{"compound": "TiGeSi2O8", "space_group": "#71", "method": "PBEsol", "aggregate compressional wave velocity V_P [km s⁻¹]": 9.862, "isotropic aggregate V_S [km s⁻¹]": 5.675, "Θ_D (elastic) [K]": 906.4}